Computed values

r2SCAN+rVV10 predicts that a B monomer on the bare WC(0001) surface with W termination (remark: this method missed its lab check on barriers) has an E$_{d}$ (hopping, easiest direction) of 0.187 eV.

RPBE predicts that a single Mo adatom on the Al(111) surface alloy with 25 at.% Ga in the outermost layer (remark: not checked against measurements; the adatom is only metastable, as it can enter the surface; a lower route may have been missed; the adatom is metastable, as it's lower once it enters or rearranges the surface; functionals disagree on its spin; the added element's arrangement is assumed) has an E$_{d}$ (hopping, easiest direction) of 0.442 eV.